First-principles data

formula & case & functional & remark & result \\
\hline
perovskite SrZrO3 & (001) film at -3% biaxial strain, space group P21/m & LDA & not checked against measurements & energy cost of straining the stress-free cell 120.2 meV per formula unit; ⟨σ∥⟩ (tension positive) -9.8 GPa \\
Sr3Ti2O7 (Ruddlesden-Popper) & (001) film clamped to the lattice of LaNiO3, space group Ccce & PBEsol & not checked against measurements & energy cost of straining the stress-free cell 160.1 meV per formula unit; ⟨σ∥⟩ (tension positive) -6.7 GPa; biaxial misfit strain (+ tensile, − compressive) -2.34 % \\
TiO2 in the rutile structure & (100) film strained 25% of the way to the lattice of MoO2, space group Pnnm & LDA & not checked against measurements & energy cost of straining the stress-free cell 8.7 meV per formula unit; ⟨σ∥⟩ (tension positive) -2.1 GPa; in-plane epitaxial strain applied through basal lattice constant a (positive for tension) 1.44 %; in-plane strain imposed via lattice parameter c (positive = tensile) -1.38 % \\
rock-salt MgO & (111) film at +1% biaxial strain, space group R-3m & PBEsol & not checked against measurements & energy cost of straining the stress-free cell 4.5 meV per formula unit; ⟨σ∥⟩ (tension positive) 3.8 GPa \\
TiO2 in the rutile structure & pseudomorphic (111) layer, equibiaxial strain -1%, crystal symmetry C2/m & LDA & not checked against measurements & energy cost of straining the stress-free cell 8.3 meV per formula unit; ⟨σ∥⟩ (tension positive) -4.6 GPa \\
rutile TiO2 & (101) film clamped to the lattice of IrO2, space group P21/c & PBEsol & not checked against measurements & energy cost of straining the stress-free cell 10.7 meV per formula unit; ⟨σ∥⟩ (tension positive) -3.5 GPa; in-plane epitaxial strain applied through basal lattice constant a (positive for tension) -2.63 %; in-plane strain imposed via lattice parameter c (positive = tensile) 7.32 % \\
SrTiO3 in the perovskite structure with 1 La and 1 Al substituting for Sr and Ti, respectively, per 4 f.u. & lowest arrangement found, (110) film at -2% biaxial strain, space group Pm & LDA & not checked against measurements; for one orientation of the dopants & energy cost of straining the stress-free cell 66.9 meV per formula unit; ⟨σ∥⟩ (tension positive) -8.2 GPa \\
Sr5Ti4O13 (Ruddlesden-Popper) & (001) film at -3% biaxial strain, space group Ccce & PBEsol & not checked against measurements & energy cost of straining the stress-free cell 469.8 meV per formula unit; ⟨σ∥⟩ (tension positive) -9.2 GPa \\